According to DD-r²SCAN, the lithium-hydrogen pair (Li_{Zn}–H_{i}) in monoclinic IGZO (InGaZnO4) in #10 (with its cations ordered, in its lowest form at each charge) (remark: the supercell may bias an open shell's anisotropy; not checked against measurements) has a rate of change of the formation energy with equibiaxial tensile strain in (001), charge +1, Fermi level at the top of the valence band of 59 meV/% and a strain coefficient of the formation energy for uniaxial stress along [100], tension positive, charge state q = +1, E_F = VBM of 13 meV/%.

According to DFT-HSE06, Zn on Al's site in α-Al2O3 in R-3c (in its lowest form at each charge) (remark: the supercell may bias an open shell's anisotropy; not checked against measurements) has a rate of change of the formation energy with equibiaxial tensile strain in (001), charge +1, Fermi level at the top of the valence band of -38 meV/% and a strain coefficient of the formation energy for uniaxial stress along [100], tension positive, charge state q = +1, E_F = VBM of -13 meV/%.

According to DD-r²SCAN, interstitial Hf in monoclinic HfO2 in P21/c (in its lowest form at each charge) (remark: the supercell may bias an open shell's anisotropy; not checked against measurements) has a rate of change of the formation energy with equibiaxial tensile strain in (001), charge +3, Fermi level at the top of the valence band of -222 meV/% and a strain coefficient of the formation energy for uniaxial stress along [100], tension positive, charge state q = +3, E_F = VBM of -26 meV/%.

At the DFT-r2SCAN level, interstitial Fe in alpha-quartz SiO2 in P3221 (in its lowest form at each charge) (remark: the supercell may bias an open shell's anisotropy; not checked against measurements) shows a rate of change of the formation energy with equibiaxial tensile strain in (001), charge +1, Fermi level at the top of the valence band of -60 meV/%, a strain derivative of the defect formation energy for uniaxial stress along [100] (tensile strain positive), charge state +1, E_F at the VBM, minimum over defect orientations of -43 meV/% and a maximum strain derivative of the defect formation energy over orientations, uniaxial tension along [100], charge state +1, Fermi level at the VBM of -16 meV/%.